Simulation summary

## P4mm BaTiO3(001) slab between two SrO-terminated SrRuO3(001) electrodes held at the same potential, 17 cation planes thick, ending in TiO2, at -2.2% biaxial strain, cubic perovskite SrRuO3 strained to fit the film, abrupt single-domain model
r²SCAN+rVV10 results
remark: the same calculation in HSE06 missed its lab check; sensitive to spin; a band edge is near the Fermi level in r2SCAN+rVV10, so carriers may spill into the film
n-type Schottky barrier with polarisation pointing away from the interface: 1.39 eV
electron barrier Φe at the interface with positive bound polarization charge: 0.11 eV
hole Schottky barrier height with polarization pointing away from the interface: 0.88 eV
Schottky barrier for holes ΦBp (P toward the contact): 2.16 eV

## MFM capacitor at V = 0 (film: Pca21 Hf0.5Zr0.5O2 (001), both electrodes: W (110)), 8 cation planes thick, ordered alloy, bcc W strained to fit the film, abrupt single-domain model, polarization counted from cubic fluorite, with 1/6 O added for each outermost cation at its top interface, polarized away from the top interface
PBEsol on r²SCAN+rVV10 geometries results
remark: the same calculation in HSE06 missed its lab check
n-type Schottky barrier with polarisation pointing away from the interface: 1.36 eV
electron barrier Φe at the interface with positive bound polarization charge: 1.61 eV
hole Schottky barrier height with polarization pointing away from the interface: 2.69 eV
Schottky barrier for holes ΦBp (P toward the contact): 2.43 eV

## MFM capacitor at V = 0 (film: Pca21 Hf0.5Zr0.5O2 (001), both electrodes: Mo (110)), 8 cation planes thick, ordered alloy, bcc Mo strained to fit the film, abrupt single-domain model, polarization counted from cubic fluorite, with Ti in place of all the outermost cations at its top interface, polarized away from the top interface
r²SCAN+rVV10 results
remark: the same calculation in HSE06 missed its lab check
n-type Schottky barrier with polarisation pointing away from the interface: 1.27 eV
electron barrier Φe at the interface with positive bound polarization charge: 1.50 eV
hole Schottky barrier height with polarization pointing away from the interface: 3.34 eV
Schottky barrier for holes ΦBp (P toward the contact): 3.11 eV

## a shorted capacitor of tetragonal (P4mm) PbTiO3 (001) between Pt(001) electrodes, 17 cation planes thick, ending in PbO, at -2% biaxial strain, fcc Pt strained to fit the film, abrupt single-domain model
PBEsol on r²SCAN+rVV10 geometries results
remark: the same calculation in HSE06 missed its lab check
n-type Schottky barrier with polarisation pointing away from the interface: 1.32 eV
electron barrier Φe at the interface with positive bound polarization charge: 0.73 eV
hole Schottky barrier height with polarization pointing away from the interface: 0.41 eV
Schottky barrier for holes ΦBp (P toward the contact): 1.00 eV

## short-circuited TiN(111)/Hf0.5Zr0.5O2(001)/TiN(111) capacitor with a polar Pca2_1 film and Ti-terminated electrodes, 8 cation planes thick, ordered alloy, at -1% biaxial strain, rock-salt TiN strained to fit the film, abrupt single-domain model, polarization counted from cubic fluorite
r²SCAN+rVV10 results
remark: the same calculation in HSE06 missed its lab check
n-type Schottky barrier with polarisation pointing away from the interface: 1.04 eV
electron barrier Φe at the interface with positive bound polarization charge: 0.92 eV
hole Schottky barrier height with polarization pointing away from the interface: 3.61 eV
Schottky barrier for holes ΦBp (P toward the contact): 3.73 eV

## MFM capacitor at V = 0 (film: Pca21 Hf0.5Zr0.5O2 (111), both electrodes: Ru (0001)), 6 cation planes thick, ordered alloy, hcp Ru strained to fit the film, abrupt single-domain model, polarization counted from cubic fluorite, with W in place of all the outermost cations and 1 O added for each outermost cation at its top interface, polarized toward the top interface
r²SCAN+rVV10 results
remark: the same calculation in HSE06 missed its lab check; the film became distorted at an interface
n-type Schottky barrier with polarisation pointing away from the interface: 1.78 eV
electron barrier Φe at the interface with positive bound polarization charge: 1.37 eV
hole Schottky barrier height with polarization pointing away from the interface: 2.88 eV
Schottky barrier for holes ΦBp (P toward the contact): 3.29 eV

## P4mm PbTiO3(001) slab between two RuO2-terminated SrRuO3(001) electrodes held at the same potential, 25 cation planes thick, ending in PbO, cubic perovskite SrRuO3 strained to fit the film, abrupt single-domain model
TASK on r²SCAN+rVV10 geometries results
remark: the same calculation in HSE06 missed its lab check; carriers spilled into the film in r2SCAN+rVV10, so barriers and fields reflect a pinned band edge, not the interface
n-type Schottky barrier with polarisation pointing away from the interface: 1.65 eV
electron barrier Φe at the interface with positive bound polarization charge: 0.05 eV
hole Schottky barrier height with polarization pointing away from the interface: 0.86 eV
Schottky barrier for holes ΦBp (P toward the contact): 2.46 eV